Simulation summary

- BaTaTeO₆ (P3̄1c): r2SCAN meta-GGA real part of the dielectric function at 633 nm 4.6, imaginary part of the dielectric constant at a wavelength of 633 nm 0.04
- intermetallic HfTiRh₄Zn₂ (P4/mmm): r2SCAN meta-GGA V/N 14 Å³ per atom